Formula	Symmetry	Theory	Theoretical band gap [eV]
GePS	P222₁	hybrid DFT (HSE06)	2.62
Pt2SnO6	C2/m	hybrid DFT (HSE06)	2.39
Na₂SeO₃ (sodium selenite)	P2₁/c	hybrid DFT (HSE06)	5.69
Be₂MgN₂	P-3m1	DD-RSH-CAM	6.28